{"formula": "ordered BeHg0.5Zn0.5S2", "sg": "P3m1", "xc": "DFT (PBEsol)", "volume per atom [Å³/atom]": 17.9}